DFT results

At the B3LYP-D4/C-PCM with no outer waters level, Pd(NH3)2(H2O)2²⁺ (aq) (singlet, square-planar structure) shows a d(Pd–NH3) of 2.023 Å and a bond length R(Pd–OH₂) of 2.091 Å.